Ru₃Mo in #194 | MACE-MPA-0 (machine-learned potential) (remark: without LO-TO splitting) | highest phonon wavenumber at q = 0 (without LO–TO splitting): 180 1/cm
Ag₂Se in #164 | LDA | electronic density of states near the Fermi level (within about 0.2 eV): 0.303 states/eV per atom | ⟨v_F⟩: 4.430 10⁵ m/s
ZnPd₆Mo in #123 | r2SCAN+rVV10 | electronic density of states near the Fermi level (within about 0.2 eV): 0.485 states/eV per atom
CuFeN in #129, at 12 GPa | PBEsol+DMFT | calculated bandgap energy: 0.00 eV
Sn₂CoAuPd in #156 | MS1 | electronic density of states near the Fermi level (within about 0.2 eV): 0.444 states/eV per atom
ordered Hg₀.₅Zn₀.₅Se in #8 | PET-MAD-S 1.6 (machine-learned potential) | bulk modulus B: 53 GPa
H₂InCl₅ in #1 | rVV10 | bulk modulus B: 10 GPa
CsRb2MgCl5 in Immm, on the lattice of CsRb2MgBr5 | r²SCAN | average nearest-neighbor distance: 2.876 Å | avg. 1NN shell distance (Cl site): 2.593 Å
Ca3MgO4 in Pmmm | MACE-MPA-0 (machine-learned potential) | E_form: -2.96 eV/atom
NiRu₃Si₂ in #115 | LDA | E_form: -0.18 eV/atom
ZnHg₂Cd₂Se₅ in #8, -0.75% biaxial strain in the (001) plane | GGA-PBEsol | calculated bandgap energy: 0.00 eV
InGa4As5 in R3m | r²SCAN | reciprocal of the direction-averaged inverse hole effective mass: 0.112 m_e
NaCsGe₂F₆ in #6 | r2SCAN+D3(BJ)-ATM+SOC | calculated bandgap energy: 4.19 eV
InCa₂ in #139 | r²SCAN | E_form: -0.40 eV/atom
Pb5Ge4Si3 in P3m1 | OFR2 (remark: doubtful: it includes the strain energy of another functional's geometry) | E_form: 0.31 eV/atom
ZrHfCN in #160 | r²SCAN | electronic density of states near the Fermi level (within about 0.2 eV): 0.233 states/eV per atom | ⟨v_F⟩: 8.809 10⁵ m/s | ħω_p (directional average): 6.663 eV | Drude plasma frequency for light polarized in the basal plane: 6.791 eV | c-axis unscreened plasma energy: 6.399 eV | ρ × λ (directional average): 10.67 10⁻¹⁶ Ω m²
C₂CuN₂S₂ in #14 | rVV10 | softest optical mode frequency at q = 0 (negative if unstable): 34.15 1/cm
zinc blende SrTe | G0W0+BSE | E_B of the lowest-lying direct exciton: 0.744 eV | lowest bright exciton energy: 3.937 eV | index of refraction at 589 nm (excitons included): 2.154; vs measured: SrTe (Fm-3m): refractive index = 2.408 (at 589 nm)
Al₂CuPtAg₂ in #5 | GGA-PBEsol | E_form: -0.31 eV/atom
Mg₅CaAs₄ in #164 | HSEsol | calculated minimum direct energy gap: 1.917 eV
MgSrSF₂ in #99 | GGA-PBEsol | G_VRH: 26.59 GPa | Young's modulus (Voigt–Reuss–Hill average): 69.81 GPa | C11: 132.4 GPa | C12: 46.29 GPa | C13: 54.34 GPa
ordered Mg₀.₂₅Cd₀.₇₅S in #215 | r²SCAN | bulk modulus B: 61 GPa
CdKSbCl₆ in #149, -1% biaxial strain in the (0001) plane | SevenNet-0+D3(BJ) (machine-learned potential) (remark: without LO-TO splitting) | highest phonon wavenumber at q = 0 (without LO–TO splitting): 249 1/cm
CuAgZn in #156 | SevenNet-l3i5 (machine-learned potential) | V/N: 15.1 A^3/atom
Rb₃AsO₄ in #173 | SevenNet-0 (machine-learned potential) | softest optical mode frequency at q = 0 (negative if unstable): 40.60 1/cm
AlGa₃P₂Sb₂ in #156 | WC | electronic density of states near the Fermi level (within about 0.2 eV): 0.036 states/eV per atom
WSSe in P3m1 | r2SCAN+D3(BJ) | V/N: 19.2 A^3/atom
ordered In₀.₅Ga₀.₅As in #156 | r²SCAN | V/N: 25.6 A^3/atom
ZnBeSe₂ in #115, +2% uniaxial strain along [001] | SOGGA | E(ε) − E(0): 1.638 meV per atom | stress along the uniaxial loading direction (positive for tension): 1.451 GPa
NbMo₂TiC₄ in #25 | LDA | V/N: 10.1 A^3/atom
Ag2CdGeTe2Se2 in C2 | MACE-MPA-0 (machine-learned potential) | S-wave velocity of the polycrystalline material: 1.451 km s⁻¹ | elastic Debye temperature θ_D: 155.9 K
Ga₆AuLa in #123, +1% biaxial strain in the (100) plane | r²SCAN | softest optical mode frequency at q = 0 (negative if unstable): 50.22 1/cm